- MgS2 in #205: HSE06+BSE electron–hole binding energy of the lowest direct excitonic state 0.640 eV, lowest dipole-allowed exciton energy 3.137 eV, RI at 589 nm (incl. excitons) 2.469
- ordered Hg0.2Zn0.8Te in #160, external pressure of 2 GPa: DFT-PBEsol atomic volume 28.1 Å^3/atom
- InNa2SbBr6 in #146: DFT-PBEsol static ε_r 18.9
- V2Ti2CN in Pm: DFT-r2SCAN atomic volume 11.6 Å^3/atom
- GaAu2Zr in #225, constrained to the ZrCu2Ga lattice: DFT-r2SCAN N(E) within ~0.2 eV of E_F 0.262 states/eV per atom, Drude ħω_p (rms average over x, y and z) 6.172 eV, orientation-averaged ρλ product 12.38 10⁻¹⁶ Ω m²
- SnPb3S3Se in #160: DFT (LDA) (remark: doubtful: it includes the strain energy of another functional's geometry) formation energy from the elements -0.54 eV/atom
- ordered Sn0.25Si0.75 in #59: DFT (LDA) formation energy from the elements 0.09 eV/atom
- half-Heusler HfPdSn in F-43m, at 0.5 GPa: GLLB-SC theoretical E_g (direct) 1.359 eV
- Na4SiCN4 in #12: PET-MAD-S 1.6 (machine-learned potential) (remark: without LO-TO splitting) highest optical phonon frequency at Γ 1974 cm-1
- InNH2 in #160: PBEsol+D3 theoretical electronic band gap 2.00 eV
- Al4CuRh in #156: MS-B86bl N(E) within ~0.2 eV of E_F 0.387 states/eV per atom
- Sn2Na5 in #166: DFT-HSE06 theoretical electronic band gap 0.00 eV
- ordered Sn0.8Ge0.2Te in #79: DFT-HSE06 formation energy from the elements -0.22 eV/atom
- AgNCO in #63, +0.8% isotropic strain within the (010) plane: DFT (LDA) (remark: doubtful: it relaxed to a cell whose proportions differ from the given one's by over 8%) E(ε) − E(0) 0.062 meV atom⁻¹, average of the two in-plane principal stresses (tension taken as positive) 0.336 GPa
- SnMgLi2Se2Te2 in #5: PET-OMat-S (machine-learned potential) (remark: without LO-TO splitting) highest optical phonon frequency at Γ 339 cm-1
- Al7As5Sb2 in #160: DFT-HSE06 formation energy from the elements -0.50 eV/atom